Simulation summary

When hexagonal Mg3Rh2Cd3 [P-62m] is calculated with r2SCAN, the average QTAIM atomic volume of Mg is 6.0 Å^3, the average QTAIM atomic volume of Rh is 27.6 Å^3 and the average QTAIM atomic volume of Cd is 24.0 Å^3.
We ran r2SCAN on tetragonal Mg2IrGe2 [P4/mbm] and found that its CIELAB lightness L* is 72, its CIE 1976 a* coordinate is 0.00, its CIELAB b* is -1 and its CIELAB chroma C* is 1.